Computed values

Within HSE06 hybrid DFT, the inner-shell 3d5/2 electrons of Cd atoms in orthorhombic MgCd$_{2}$Se$_{2}$S (space group Cmc2$_{1}$, #36) is found to have a core-level-to-VBM binding energy difference of 401.47 eV.